Simulation summary

Ag10Ge3S11 in No. 2 by r2SCAN shifted to the HSE06 gap → refractive index at long wavelengths 2.60, electronic permittivity 6.76, refractive index at 589 nm 2.83, birefringence at long wavelengths 0.056, birefringence at 589 nm 0.046, onset of direct absorption at 1 per μm 2.41 eV
AuSn3 in No. 139 by r²SCAN → plasma frequency 7.67 eV, rms Fermi velocity 13.0 ×10⁵ m/s, resistivity times mean free path 11.5 ×10⁻¹⁶ Ω m², lowest plasma frequency 3.68 eV, highest plasma frequency 9.02 eV, resistivity times mean free path along best axis 8.54 ×10⁻¹⁶ Ω m²
Ta3Zn4 in I4/mmm by r²SCAN → permittivity at 633 nm (ε1) 3.3, permittivity at 633 nm (ε2) 19
BaPa2Se5 in No. 140 by r2SCAN+rVV10 → plasma frequency 0.65 eV, rms Fermi velocity 1.08 ×10⁵ m/s, resistivity times mean free path 130 ×10⁻¹⁶ Ω m², lowest plasma frequency 0.41 eV, highest plasma frequency 0.75 eV, resistivity times mean free path along best axis 103 ×10⁻¹⁶ Ω m²
ordered Cd0.5Zn0.5O in No. 115 by r²SCAN → shear modulus 25.1 GPa, Young's modulus 70.7 GPa, Poisson ratio 0.41, density 6.28 g/cm³, hydrostatic bulk modulus 126 GPa, universal anisotropy index 1.9
BiFeO4 in No. 65 by r2SCAN+U → mean Bader basin volume (Bi) 12.6 Å³, mean Bader basin volume (Fe) 7.8 Å³, mean Bader basin volume (O) 13.0 Å³
Mg3PtAl3Sn2 in No. 189 by r²SCAN → energy of formation -0.41 eV/atom
Ba3(BO3)As in No. 194 by r²SCAN → electrons per atom (filled shells, Ba 5p) 5.9, band centre from the valence band top (filled shells, Ba 5p) -12.98 eV, electrons per atom (filled shells, B 2p) 1.0, band centre from the valence band top (filled shells, B 2p) -5.77 eV, electrons per atom (filled shells, As 4s) 1.8, band centre from the valence band top (filled shells, As 4s) -8.63 eV
CoTiV4O12 in No. 5 by r2SCAN+U → energy of formation -2.38 eV/atom
Hf2Fe2Al in No. 71 by r²SCAN → nearest neighbours (Fe–Fe) 2.24 Å, nearest neighbours (Fe–Al) 2.49 Å, nearest neighbours (Hf–Fe) 2.75 Å
Au8In2Bi in No. 2 by r²SCAN → field gradient Vzz (In) 8.94 ×10²¹ V/m², field gradient's asymmetry (In) 0.27, quadrupole coupling size (In) 167 MHz, highest NQR line (In) 27.6 MHz, field gradient Vzz (Bi) -23.3 ×10²¹ V/m², field gradient's asymmetry (Bi) 0.98
Cs2LiTiCl6 in No. 71 by r2SCAN+U+rVV10 → electron mass (along a) 2.0 m_e, electron mass (along b) 4.7 m_e, electron mass (along c) 16 m_e